Co3Bi in P4/nmm
functional: r2SCAN+rVV10
volumetric mass density: 9.88 g/cm^3
energy relative to competing phases: 165 meV per atom
cohesive energy of the solid: 4.21 eV/atom
DOS(E_F): 0.71 per eV per atom

LaMnFeCrN4 in P31
functional: r2SCAN meta-GGA
volumetric mass density: 5.84 g/cm^3
energy relative to competing phases: 107 meV per atom
cohesive energy of the solid: 5.07 eV/atom
DOS(E_F): 0.15 per eV per atom

Cr7Ge in Im-3m
functional: r2SCAN meta-GGA
volumetric mass density: 6.85 g/cm^3
energy relative to competing phases: 27 meV per atom
cohesive energy of the solid: 3.51 eV/atom
DOS(E_F): 0.44 per eV per atom

gallium monoselenide in Iba2
functional: vdW-DF-cx
volumetric mass density: 5.50 g/cm^3
energy relative to competing phases: 99 meV per atom
experimental value: GaSe (hexagonal, P63/mmc): density 5.03 g/cm³

Ti3Cu3Sb4 in R-3m
functional: r2SCAN+rVV10
volumetric mass density: 7.18 g/cm^3
energy relative to competing phases: 67 meV per atom
cohesive energy of the solid: 4.13 eV/atom
DOS(E_F): 0.46 per eV per atom

Cd4Zn7CoMo12O48 in P1
functional: r2SCAN+U
volumetric mass density: 5.85 g/cm^3
energy relative to competing phases: 4 meV per atom

MnFe2Ir in Amm2
functional: r2SCAN meta-GGA
volumetric mass density: 11.23 g/cm^3
energy relative to competing phases: 102 meV per atom
cohesive energy of the solid: 5.06 eV/atom
DOS(E_F): 0.33 per eV per atom

nickel monophosphide in Pbca
functional: r2SCAN meta-GGA
volumetric mass density: 5.96 g/cm^3
energy relative to competing phases: 17 meV per atom
cohesive energy of the solid: 4.49 eV/atom
DOS(E_F): 0.29 per eV per atom

KSrTiRuO6 in F-43m
functional: r2SCAN meta-GGA
volumetric mass density: 5.20 g/cm^3
cohesive energy of the solid: 5.50 eV/atom

MnAl2 in I4/mmm, no spin
functional: r2SCAN meta-GGA
volumetric mass density: 4.66 g/cm^3
cohesive energy of the solid: 3.53 eV/atom
DOS(E_F): 2.236 per eV per atom

Au2RuO5 in P21/m
functional: r2SCAN meta-GGA
volumetric mass density: 8.00 g/cm^3
energy relative to competing phases: 68 meV per atom
cohesive energy of the solid: 3.89 eV/atom
DOS(E_F): 0.29 per eV per atom

GaMoSbSe5 in P-3
functional: r2SCAN+rVV10
volumetric mass density: 5.81 g/cm^3
energy relative to competing phases: 46 meV per atom
cohesive energy of the solid: 3.71 eV/atom